Simulation summary

Within DFT (PBEsol), ordered Hf₀.₅Zr₀.₅ (R3̄m) is found to have a density of states N(E) averaged over approximately E_F ± 0.2 eV of 1.439 states/eV per atom and a mean Fermi velocity ⟨v_F⟩ of 4.734 10⁵ m/s.
Pb incorporated on the In sublattice (Pb(In)) (next to 1 In and 3 Se) in ordered In₀.₇₅Ga₀.₂₅Te₀.₅Se₀.₅ (P3m1) (1-in-12 replacement) was studied in PBE+D3(BJ), where its energy of substitution equals 1.06 eV.
A neutral Al vacancy in ZnAlInSe4 (I-4) (35-atom cell) was studied in DFT (PBE) (remark: doubtful: the moment doesn't fit the electron count, so bands are partly filled on this k-mesh), where its M_tot per cell equals 1.252 Bohr magnetons and its maximum local spin moment equals 0.145 Bohr magnetons.
In₃O₆Sc (R3) was studied in DFT (PBE) (remark: doubtful: it includes the strain energy of another functional's geometry), where its ΔE_f equals -2.01 eV per atom.
The (1 0 0) face of AuSe₂Tl (I4̄m2) (3.7 Å slab) was studied in r2SCAN meta-GGA, where its mean nearest-neighbour distance equals 2.543 Å, its z_max − z_min of the slab's atomic positions equals 2.143 Å and its closest atom–atom distance equals 2.372 Å.
Within HSEsol, a (101̄0)-oriented film of indium antimonide (~12 Å thick) is found to have an E_vac − E_CBM of 3.81 eV.
Within DFT (PBE), the (112̄0) face of layered hexagonal aluminum nitride (8.3 Å slab) is found to have a valence band maximum below the vacuum level of 4.75 eV. In experiments on AlN (P63mc), the ionisation energy is 9.5 eV (air-exposed epitaxial film, unchanged after sputter and anneal, synchrotron ARUPS).
Within RPBE+D3(BJ), a two-dimensional (2D) nanosheet of zinc chloride (R3̄m) (layer count 1) is found to have a valence band maximum below the vacuum level of 7.79 eV.
chromium(II) selenide (P6₃/mmc) was studied in DFT (PBE) (remark: not the ground state), where its net spin moment equals 1.78 μB/atom.
Pb incorporated on the Sc sublattice (Pb(Sc)) (site 2 of 2) in CdS₄Sc₂ (I4̄) (1-in-10 replacement) was studied in r2SCAN meta-GGA (remark: doubtful: it includes the strain energy of another functional's geometry), where its energy of substitution equals 4.48 eV.
A neutral Ta monovacancy (V(Ta)) in BPTa₂ (R3̄m) (28-atom cell, chemical potentials of the pure elements) was studied in MACE-MPA-0 (machine-learned potential), where its formation enthalpy equals 3.77 eV.
Within PET-MAD-S 1.6 (machine-learned potential), the (0 1 0) face of CN₂Ti₃ (Cmmm) (12.7 Å slab) is found to have a surface energy of 1.64 J m⁻².
Within r2SCAN meta-GGA, a (110)-oriented film of radium (approximately 11 Å thick, with Hf on the outermost Ra sites) is found to have a density of states N(E) averaged over approximately E_F ± 0.2 eV of 1.895 states/eV per atom.
A two-dimensional (2D) nanosheet of AlGa₂SSe₂ was studied in PBE0@PBE, where its E_vac − E_CBM equals 3.18 eV.
ordered W₀.₅Mo₀.₅Te₂ (Pmma) was studied in HSE06@PBE, where its calculated minimum direct energy gap equals 1.284 eV.
A neutral Bi-on-Sb antisite (site 1 of 3) in a sheet of BiSb3Se6 (20-atom cell) was studied in DFT (PBEsol), where its thickness d from the bottommost to the topmost atom equals 6.956 Å, its average outward relaxation of the first-neighbor shell around the defect equals 0.055 Å and its maximum change in position of a host atom equals 0.085 Å.